{"formula": "the gas-phase dissociation GeOCl → GeCl + O", "xc": "B2GP-PLYP-D3(BJ)//ωB97X-D3(BJ)", "remark": "not checked against measurements", "bond dissociation energy at 0 K [eV]": 3.86}